First-principles data

| crystal | symmetry | theory | result |
|---|---|---|---|
| Mg3Ni2O6 | C2/m | r²SCAN | volume per atom 9 Å^3/atom |
| Al2GaSb3 | Cc | r2SCANh, of the electrons alone, at long wavelengths | birefringence δ 0.005; refractive index (RI) 3.291 |
| Ag5S6ScSr2 | C2/m | HSE06 | theoretical electronic band gap 2.1 eV |
| PSc2Sn | R-3m | r²SCAN | heat of formation -1.2 eV per atom |
| AlNZr2 | P63/mmc | r²SCAN | electrical resistivity of a square nanowire 8 nm wide at 300 K (r2SCAN) 37.7 uOhm cm |
| ferropseudobrookite (iron dititanate) | - | r2SCAN+U | incompressibility 185 GPa |
| FLa4N3 (110) | Cmmm | r²SCAN | surface formation energy 1.0 J/m2 |
| Ba2AuBi | Fm-3m | optB86b-vdW | net magnetic moment μ 0.0 μB/atom |